Simulation summary

[PBEsol on r2SCAN+rVV10 geometries] free-standing brookite TiO2(100) slab with 6 cation layers, clean slab, indexed to a 9.2 × 5.4 × 5.1 Å bulk cell (remark: not checked against measurements): γ_surf (mean of both faces) = 1.01 J m⁻², absolute difference in E_vac between the top and bottom surfaces = 0.00 eV
[B2GP-PLYP-D3(BJ)//ωB97X-D3(BJ)] the gas-phase dissociative electron attachment e⁻ + WFCl5 → WCl5 + F⁻ (remark: not checked against measurements): thermochemical threshold E_th(0 K) = 0.51 eV
[r2SCAN ΔSCF] a-InGaO (In:Ga = 2:1), In atom (neighbours O at 2.16, 2.20, 2.24, 2.24 and 2.27 Å; H at 1.90 Å; nearest metal In at 3.27 Å; 1.9 Å from the defect) at an O vacancy holding two H (charge +2; as one H on metal and a hydroxyl; the missing O was bonded to 4 In; nearest metals In at 2.1 Å, In at 2.2 Å, In at 2.3 Å, In at 2.6 Å and In at 3.6 Å) (remark: not checked against measurements; a learned potential made the glass; without the cell's charged background, about 0.2 eV higher per unit of positive charge): In 3d chemical shift in binding energy, referenced to the average of all In sites in the defect-free film = 0.09 eV
[HSE06-D3(BJ)//r2SCAN+rVV10 with a ωB97M-V cluster correction] hydroxylated (101) face of α-cristobalite (SiO2) bearing 4.9 Q³ silanols per nm², etch step (*O)HfF3 + HCl(g) → *OH + HfClF3(g) (HCl breaking the last Hf-O back bond; once the site has reacted with 2 HF; Hf in place of the reacting Si atom; the site also has a dative bond to *OH), 1.63 nm² supercell (remark: not checked against measurements; the reference surface relaxed to a lower form): ΔE_ads prior to reaction (< 0 when bound) = -0.30 eV, relative energy of the separated products (separated reactants = 0) = 1.32 eV
[r2SCAN+rVV10] α-In2Se3 homobilayer (both tetrahedrally coordinated sides at the outer surfaces) switching from AbBcA BaCcB to AbBcA CbAaC by interlayer sliding, P_⊥ = 0.5 GPa, sites bottom → top, anions uppercase (remark: not checked against measurements; a layer's own planes slip at some shifts, so it may keep its form only by symmetry): shear DW energy (FK model) = 0.783 eV/nm, tensile DW energy (FK model) = 1.427 eV/nm, tensile domain-wall width w from the Frenkel-Kontorova (FK) model = 5.67 nm
[ωB97M-V//ωB97X-D3(BJ)] gaseous Ge(O)Me, name: methyloxogermanium: anion energy change on optimisation from the neutral molecule's geometry = -0.21 eV
[PBEsol ΔSCF on r2SCAN+rVV10 geometries] am-Al2O3 with a surface OH concentration of 7.2 per nm², surface O atom (bonded to 3 Al, and to In of the adsorbate; 1.8 Å below the adsorbate-free surface's top heavy atom) beside intact adsorbed InCl3, adsorbed at a surface density of 0.90 × 10¹⁴ per cm² (remark: its lab check passed, but had no case like this; one small patch, and a learned potential made the glass; the surface is metastable, as it has a lower form; a bond of the surface opens): O 1s binding energy (referenced to the vacuum level of the adsorbate-free surface, calibrated to one measured line) = 535.98 eV, E_B(O 1s) − E_B(substrate O 1s) = -0.06 eV
[DFT (r2SCAN)] a-GaZnO (Ga:Zn = 2:1), O atom (bonded to 2 Ga and 1 Zn; 3.95 Å from the defect) at an O vacancy holding one H (charge -1; as H on metal; the missing O was bonded to 2 Ga and 1 Zn; nearest metals Ga at 1.4 Å, Zn at 1.5 Å, Ga at 2.1 Å, Zn at 3.1 Å and Ga at 3.3 Å) (remark: not checked against measurements; a learned potential made the glass; metals trap two of the electrons, and in HSE06 such forms are almost never as stable as charge +1; without the cell's charged background, about 0.2 eV higher per unit of positive charge; with the core hole its sign may differ): O 1s BE shift (initial state only) vs. mean O BE of the defect-free film = -0.60 eV, defect-induced initial-state shift in the O 1s binding energy of the same atom = -0.08 eV
[ωB97X-D3(BJ)] gaseous MoH2, name: molybdenum dihydride: harmonic vibrational frequency of mode 1 of 3 (ascending order) = 587 cm-1, harmonic vibrational frequency of mode 2 of 3 (ascending order) = 1824 cm-1, harmonic vibrational frequency of mode 3 of 3 (ascending order) = 1847 cm-1
[RPBE//rev-vdW-DF2] Co(CH3C(O)CHC(CH2)O)* → Co* + CH3C(O)CHC(CH2)O* on the Si-terminated CoSi2(111) surface (remark: this method puts whole depositions too far uphill): reaction energy at infinite separation of the adsorbed species = -0.23 eV
[transition-state theory with Eckart tunneling on PW6B95-D3(BJ)//ωB97X-D3(BJ)] gas-phase protolysis Si(CH3)3(N(CH3)2) + HCOOH → Si(CH3)3(OCHO) + HN(CH3)2 (remark: the same calculation in ωB97M-V missed its lab check on rates; overstated, as the saddle lies below the reactants): log₁₀ of the rate coefficient in cm³ molecule⁻¹ s⁻¹ at 100 °C in the high-pressure limit = -17.7, log₁₀ of the rate coefficient in cm³ molecule⁻¹ s⁻¹ at 200 °C in the high-pressure limit = -17.3, log₁₀ of the rate coefficient in cm³ molecule⁻¹ s⁻¹ at 300 °C in the high-pressure limit = -17.0, log₁₀ of the rate coefficient in cm³ molecule⁻¹ s⁻¹ at 400 °C in the high-pressure limit = -16.8
[DFT (r2SCAN)] Ni2Si (#62), F interstitial (F_{i}) (remark: not checked against measurements): E_f − E_f,min for F sites, Ni-rich limit bounded by zero native defect formation energy = 1.58 eV, E_f − E_f,min for F sites, Si-rich limit bounded by zero native defect formation energy = 1.86 eV, formation energy relative to the most stable F site, at the midpoint of the chemical potential range = 1.30 eV
[hybrid DFT (HSE06)] Ta2NiSe5 (Cmcm), r2SCAN structure, axes a < b < c (remark: without dispersion, so weakly bound layers or chains may lie too far apart; its Fermi surface is small, so slight doping could change this greatly): Sharvin conductance per unit area through the (111) plane = 0.0696 ×10¹⁵ S/m²
[HISS] wurtzite GaN, Ga-site Pb (Pb_{Ga}), μ_tot(q = 0) = 1 μB, μ_tot(q = -1) = 0 μB (remark: such values missed their lab check): emission FWHM at 0 K for hole capture in charge state -1 = 0.47 eV
[harmonic transition-state theory on r2SCAN+rVV10//rev-vdW-DF2] the reaction SiCl2OH* → SiCl2* + OH* on Ru/Si-terminated CsCl-type RuSi(110) (remark: the same calculation in rev-vdW-DF2 missed its lab check on barriers): base-10 logarithm of the forward reaction rate constant in s⁻¹ at 200 °C = 0.6, base-10 logarithm of the forward reaction rate constant in s⁻¹ at 300 °C = 2.7, base-10 logarithm of the forward reaction rate constant in s⁻¹ at 400 °C = 4.2, log10 of the backward rate constant in site⁻¹ s⁻¹ at 300 °C and unit coverages = 10.2
[optB88-vdW//r2SCAN+rVV10] clean (100)-oriented TiN surface, isopropanol adsorbed, 1.16 nm² surface unit cell (remark: not checked against measurements; its electronic state is in doubt): adsorption energy for molecular (undissociated) adsorption, negative if favorable = -0.92 eV
[DFT-PBEsol] wurtzite Al0.67Sc0.33N with 8.33% La on the cation sublattice, (0001) film, biaxial strain ε = +2%, one quasi-random cation arrangement in an Al28Sc16La4N48 cell (remark: not checked against measurements): ε_⊥(0) relative to c at fixed strain = 12.11, static dielectric tensor component ε_33 at fixed strain = 18.05
[rev-vdW-DF2] single Au atom adsorbed on free-standing puckered GeS monolayer: favoured charge state q for E_F in the middle of the gap = 0.00 e
[HSE06+rVV10 on r2SCAN+rVV10 geometries] single Ir adatom on a free-standing pristine 1H-WS2 monolayer (remark: the same calculation in r2SCAN+rVV10 missed its lab check): −ΔE_ads at the most stable site, relative to the free atom = 2.69 eV, ΔE_TS for atom permeation, referenced to the gas-phase atom = 0.85 eV
[hybrid DFT (HSE06)] V_Ge center in the near-interface region of SiO2-on-Si0.75Ge0.25(001) with Si0.75Ge0.25 strained in plane to Si, Si0.75Ge0.25 side of interface 1, d = 6.3 Å, NN = 1 Ge + 3 Si (remark: one site in one model; shallow levels aren't counted; a nearby site is lower; a lower state of another sort isn't counted): energetically favoured charge state with E_F at the top of the Si0.75Ge0.25 valence band = 0.00 e, stable charge state at the CBM of Si0.75Ge0.25 = -2 e
[HSE06 on r2SCAN geometries] a-InGaO (In:Ga = 3:1), In atom (bonded to 6 O; 2.21 Å from the defect) at an O vacancy (charge +2; the missing O was bonded to 4 In and 1 Ga; nearest metals Ga at 2.2 Å, In at 2.2 Å, In at 2.4 Å, In at 2.5 Å and In at 2.6 Å) (remark: such values missed their lab check, which had only other elements; a learned potential made the glass; includes a lasting rearrangement of the glass): ¹¹⁵In nuclear quadrupole coupling constant (C_Q) = -240 MHz
[DFT (LDA)] polar orthorhombic (Pca21) HfO2 with uncompensated vacancies on 3.12% of the O sites, stress-free, Hf32O62 cell, uniform polarization reversal through the tetragonal structure (remark: not checked against measurements): polarization switching barrier = 75.4 meV per formula unit, ΔE(reversed − initial), same dopant site occupancy = 0.0 meV per formula unit, ferroelectric polarization P_s along c, half of the total reversal 2P_s = 58.3 μC/cm2
[transition-state theory on optB88-vdW//r2SCAN+rVV10] H-terminated Si(100)-(2×1), one H per surface dimer atom, reaction Si(nPr)(OMe)3 → Si(nPr)(OMe)2* + OMe* (opening one of the surface's Si-Si bonds; Si(nPr)(OMe)3 = trimethoxy(propyl)silane), A = 1.18 nm², P = 10 Pa (remark: r2SCAN+rVV10 missed its lab check on sticking probabilities; with estimated vibrations): log10 of the rate constant from the adsorbed state in s⁻¹ at 250 °C = -6.5
[LAK on r2SCAN geometries] non-crystalline In–Ga–Zn oxide with [In]:[Ga]:[Zn] = 1:1:2, O atom (bonded to 3 In and 1 Zn; 3.89 Å from the defect) at interstitial H (charge +1; as a hydroxyl; nearest metals Zn at 2.5 Å, Zn at 2.6 Å, In at 2.7 Å, In at 2.8 Å and Ga at 2.9 Å) (remark: such values missed their lab check; a learned potential made the glass; includes a lasting rearrangement of the glass): C_Q (e²qQ/h) of ¹⁷O = -2.78 MHz